* ZnGa₆SiN₈ in P-42m: GGA-PBEsol calculated bandgap energy 1.7 eV
* HfSSe in P-3m1: DFT-LDA lowest Γ-point phonon frequency excluding acoustic modes (imaginary reported as negative) 24.10 1/cm
* PbCaZrTiO₆ in F-43m: MACE-MPA-0 (machine-learned potential) (remark: without LO-TO splitting) maximum zone-center phonon frequency (no LO-TO splitting) 822 1/cm
* CsSnI₂Br perovskite in P4/mmm: r²SCAN+D3(BJ) mean atomic volume 45 Å3/atom
* HfMoS₄ in P-6m2, with the lattice vectors of WMoS₄: GGA-PBEsol calculated bandgap energy 0.0 eV
* Ag₃CuIn₄ in Pmm2: GGA-PBE formation energy per atom 0.1 eV/atom
* Ti₄TaC₅ in R-3m: GFN1-xTB (tight binding) (remark: without LO-TO splitting) maximum zone-center phonon frequency (no LO-TO splitting) 659 1/cm
* Ti₃Co₃Ge₂Si in P-6, +3% shear, axes [11-20] and [1-100]: PET-OMat-S (machine-learned potential) energy relative to the unstrained structure 2.919 meV/atom, shearing stress 2.300 GPa
* Mn₂SbCl in P3m1: GGA-PBEsol (remark: doubtful: the cell's symmetry or starting geometry may have kept it from a lower structure) net magnetic moment μ 2.4 μ_B/atom
* CsAuCuCl₃ in Ama2: GGA-PBE formation energy per atom -0.9 eV/atom
* SnCSi in P3m1: GGA-PBE mean atomic volume 18 Å3/atom
* Sn₄Ge₃Si₅ in Cm, under biaxial strain of +3% in the (100) plane: SevenNet-l3i5 (machine-learned potential) energy relative to the unstrained structure 12.22 meV/atom, average in-plane stress (tensile positive) 2.333 GPa